| formula | case | functional | remark | min. principal electrode strain for lattice matching to the film (tensile > 0) [%] | max. principal electrode strain for lattice matching to the film (tensile > 0) [%] |
|---|---|---|---|---|---|
| (0001)-oriented wurtzite-type Al0.75Sc0.25N between Ti-terminated TiB2(0001) electrodes at zero bias | monodomain layer 8 cation planes thick, lower-fraction cation ordered into zigzag chains, abrupt junctions, TiB2 (AlB2 prototype) strained to be commensurate with the layer | r2SCAN+rVV10 | not checked against measurements | 6.1 | 6.8 |
| Pt(001)/P4mm-PbTiO3(001)/Pt(001) junction in short circuit | 13 cation planes thick, ending in PbO, fcc Pt strained to fit the film, abrupt single-domain model | r2SCAN+rVV10 | not checked against measurements | -1.4 | -1.4 |